formula & system & method & remark & principal component of A(¹⁷⁷Hf) with the smallest absolute value [MHz] & ¹⁷⁷Hf HFC principal value A_ii (second largest in magnitude) [MHz] & ¹⁷⁷Hf HFC principal value A_ii (greatest in magnitude) [MHz] \\
\hline
monoclinic hafnium oxide & nitrogen replacing oxygen paired with zirconium replacing hafnium (NO–ZrHf), charge +2, spin 1/2, on the O site with 3 Hf at a mean 2.08 Å, about C1 symmetry, nucleus: Hf with 7 O at 2.03 to 2.26 Å, 3.1 Å from the atom with the most spin & HSE & the isotropic part lacks core polarization & 22.4 & 22.7 & 30.5 \\